DFT results

| Crystal | Space group | Method | Energy of mixing from LiNbO3 and LiTaO3 in the R3c structure [meV/atom] |
|---|---|---|---|
| Li2TaNbO6 | R3 | DFT-LDA | 1.349 |